First-principles data

r²SCAN predicts that K3AgMg2F9 (space group C2/m) has a largest spin moment within a sphere of 0.59 μB.
r²SCAN gives Ag2TiV2S6 (space group C2/m) a largest spin moment within a sphere of 1.63 μB.
r²SCAN predicts that EuPtAs (space group I4_1md) has a largest spin moment within a sphere of 6.74 μB and a best other order less best altermagnet of -3.1 meV per magnetic atom.
r2SCAN+U+rVV10 predicts that Tl2VBr4Cl2 (space group C2/m) has a largest spin moment within a sphere of 1.00 μB.
r2SCAN+U+rVV10 predicts that Mg3VI8 (space group R-3m) has a largest spin moment within a sphere of 2.70 μB.
r2SCAN+U gives Lu2NiGeO6 (space group R-3) a largest spin moment within a sphere of 1.70 μB.
r2SCAN+U+rVV10 gives Na2PbMnCl6 (space group R3) a largest spin moment within a sphere of 4.49 μB.
r²SCAN predicts that MgTi4Pt5 (space group P4/mmm) has a largest spin moment within a sphere of 0.62 μB.